At the RPBE//rev-vdW-DF2 level, the reaction Ru(Me-amd)2(CO)2* → Ru(Me-amd)2(CO)* + CO* on Ru(0001) precovered with 3.8 NH per nm² (1.59 nm² cell, Me-amd: N,N'-dimethylacetamidinate) (remark: the clean surface was searched harder than the layer; it binds differently on the clean surface) shows a transition-state energy relative to that on the clean surface, both referenced to the gas phase of 1.27 eV.

At the rev-vdW-DF2 level, the reaction Ir(C2H4)2(acac)* → Ir(C2H4)(acac)* + C2H4* on Ir(111) precovered with 5.0 C2H5 per nm² (1.61 nm² cell, acac: acetylacetonate) (remark: this method missed its lab check on clean surfaces' barriers; DFT didn't follow the whole path; it binds differently on the clean surface; the clean surface's value is doubtful) shows a transition-state energy relative to that on the clean surface, both referenced to the gas phase of 3.27 eV.